Simulation summary

| crystal | system | theory | remark | initial-state Ge 2p core-level binding energy shift relative to pristine bulk for an atom 2.4 Å from the defect center (3rd highest value among 3 inequivalent site types at that distance) [eV] | initial-state ΔEB(Ge 2p) w.r.t. perfect crystal (one atom at r = 2.4 Å from defect center, 2nd highest value of 3 site types at this r) [eV] | average Ge 2p BE shift vs. the defect-free crystal in the initial-state approximation (2 atoms 2.4 Å from the defect centre, highest-valued of 3 groups at this distance) [eV] | Ge 2p binding energy shift from the defect-free crystal in the initial-state approximation, for one atom 3.8 Å from the defect centre (lower value of 2 site types at this distance) [eV] | average initial-state Ge 2p core-level shift (CLS, binding-energy scale) from pristine bulk for 2 atoms in the shell 3.8 Å from the defect center, higher in value of the shell's 2 environments [eV] | Ge 2p binding energy shift from the defect-free crystal in the initial-state approximation, for one atom 3.9 Å from the defect centre (lower value of 2 site types at this distance) [eV] |
|---|---|---|---|---|---|---|---|---|---|
| alpha-germanium | palladium at a substitutional site (Pd_Ge), at the experimental lattice parameters, charge state 0 | DFT-r2SCAN | such values missed their lab check; the ground state's spin is unsure; one k-point can split like atoms by about 0.3 eV | -0.71 | -0.27 | 0.06 | -0.13 | 0.03 | -0.14 |